{"formula": "Ag₂Cu₃", "case": "(101)-oriented film, roughly 8 angstroms thick", "xc": "r2SCAN meta-GGA", "DOS within ~0.2 eV of EF [states/eV per atom]": 0.330}
{"formula": "Ca₂Ni", "sg": "Cmcm", "case": "(001) facet, slab thickness = 4.0 Å", "xc": "r2SCAN meta-GGA", "DOS within ~0.2 eV of EF [states/eV per atom]": 0.700}